First-principles data

We ran DFT-LDA on Ga2AlNSb2 [P3m1] and found that its heat of formation is 0.09 eV per atom.
When Au2Sb [No. 194] is calculated with DFT (PBEsol), the calculated band gap is 0.00 eV.